Formula & Space group & System & Method & Hole mass (harmonic mean over directions) [m_e] & Energy relative to the unstrained cell [meV/atom] & Mean in-plane stress, positive in tension [GPa] \\
\hline
ordered Sc0.5In0.5N & No. 12 & biaxially strained by -0.8% in the (001) plane & PBEsol & 0.754 & 2.118 & -3.380 \\